Calculated properties

Ag₃Zn₂Ga₄ (P3m1) by r²SCAN => resistivity times mean free path along worst axis 14.6 ×10⁻¹⁶ Ω m²
Chevrel-phase Mo₃S₄ by r²SCAN => resistivity times mean free path along worst axis 38.8 ×10⁻¹⁶ Ω m²
Ba₄As₂P (I-42d) by r2SCAN+rVV10 => resistivity times mean free path along worst axis 48.1 ×10⁻¹⁶ Ω m², spin polarisation of current -12 %
Y₄SiAsSe₂ (P2/m) by r²SCAN => resistivity times mean free path along worst axis 28.2 ×10⁻¹⁶ Ω m²
MnGeO (P1) by r²SCAN => resistivity times mean free path along worst axis 186 ×10⁻¹⁶ Ω m²
La4AgGaO (Cmcm) by r²SCAN => resistivity times mean free path along worst axis 121 ×10⁻¹⁶ Ω m²
Mn3P (I-4) by r²SCAN => resistivity times mean free path along worst axis 51.6 ×10⁻¹⁶ Ω m²
MnAm₂SbO₇ (Imma) by r2SCAN+U => resistivity times mean free path along worst axis 107 ×10⁻¹⁶ Ω m², spin polarisation of current 100 %
Pd₁₂AlSn₃ (P4/mmm) by r²SCAN => resistivity times mean free path along worst axis 21.9 ×10⁻¹⁶ Ω m²
Ca4AsP2 (I-42d) by r²SCAN => resistivity times mean free path along worst axis 31.1 ×10⁻¹⁶ Ω m²
La₂PdPtCu (P2₁/m) by r²SCAN => resistivity times mean free path along worst axis 26.7 ×10⁻¹⁶ Ω m²
SrTiPd₆ (P4/mmm) by r²SCAN => resistivity times mean free path along worst axis 22.9 ×10⁻¹⁶ Ω m²
Ag₂Pd₃O₈ (C2/m) by r²SCAN => resistivity times mean free path along worst axis 132 ×10⁻¹⁶ Ω m², spin polarisation of current -2 %
YCuGa2 (Cmcm) by r²SCAN => resistivity times mean free path along worst axis 20.9 ×10⁻¹⁶ Ω m²
Y₂PdCu₃ (Pmm2) by r²SCAN => resistivity times mean free path along worst axis 16.8 ×10⁻¹⁶ Ω m²
Sc2ZrCu4Ge4 (Immm) by r²SCAN => resistivity times mean free path along worst axis 34.6 ×10⁻¹⁶ Ω m²
SrAu₆Zn (P4/mmm) by r²SCAN => resistivity times mean free path along worst axis 16.3 ×10⁻¹⁶ Ω m²
Sc2ZrTiO (P4/mmm) by r²SCAN => resistivity times mean free path along worst axis 28.8 ×10⁻¹⁶ Ω m²
NaPbCu₂Cl₆ (P1) by r2SCAN+U+rVV10 => resistivity times mean free path along worst axis 336 ×10⁻¹⁶ Ω m², spin polarisation of current -100 %
Mg₁₃Pt₂ (P-1) by r²SCAN => resistivity times mean free path along worst axis 20.1 ×10⁻¹⁶ Ω m²
RhZn₃ (Pmmn) by r²SCAN => resistivity times mean free path along worst axis 15.2 ×10⁻¹⁶ Ω m²
MnPd4PtP (P4/mmm) by r²SCAN => resistivity times mean free path along worst axis 18.6 ×10⁻¹⁶ Ω m², spin polarisation of current 35 %
UIr₃B₂ (P6/mmm) by r²SCAN => resistivity times mean free path along worst axis 48.6 ×10⁻¹⁶ Ω m²
Ce3NiSiS7 (P63) by r²SCAN => resistivity times mean free path along worst axis 615 ×10⁻¹⁶ Ω m², spin polarisation of current 100 %